Simulation summary

Task: estimate the r²SCAN result for tetragonal HfN$_2$ [I4/mcm, no. 140].
Answer: mass density 11.74 g/cm³, decomposition energy (negative if stable) 495 meV atom⁻¹, cohesive energy E$_c$ 6.28 eV per atom and DOS(E$_F$) 0.11 per eV per atom

Q: What does r2SCAN+rVV10 give for trigonal Ba$_2$GeBr$_6$ [P31m, no. 157]?
A: The mass density is 4.85 g/cm³, the decomposition energy (negative if stable) is 19 meV atom⁻¹ and the cohesive energy E$_c$ is 3.81 eV per atom.

Q: What does r2SCAN+rVV10 give for monoclinic TeSO$_5$ [Cc, no. 9]?
A: The mass density is 4.17 g/cm³, the decomposition energy (negative if stable) is 41 meV atom⁻¹ and the cohesive energy E$_c$ is 4.05 eV per atom.

Task: estimate the r²SCAN result for tetragonal CaPtN [P4$_2$/mmc, no. 131].
Answer: mass density 8.21 g/cm³, decomposition energy (negative if stable) -7 meV atom⁻¹, cohesive energy E$_c$ 5.03 eV per atom and DOS(E$_F$) 0.29 per eV per atom